Ba4Sr3Mg2 (C2/m) by r²SCAN => mass per unit volume 3.08 g/cm3
monoclinic K2LiPaS4 (P2/m) by r2SCAN+rVV10 => electron effective mass m* 11.00 m0
monoclinic TiW4 (C2/m) by r²SCAN => elastic stiffness constant C11 406 GPa, elastic stiffness constant C12 178 GPa, elastic stiffness constant C13 213 GPa, elastic stiffness constant C22 398 GPa, elastic stiffness constant C23 219 GPa, elastic stiffness constant C33 397 GPa
orthorhombic Hf2ZrRh4Si4 (Immm) by r²SCAN => mean ε2 over 800–2500 nm (interband only, no Drude term) 23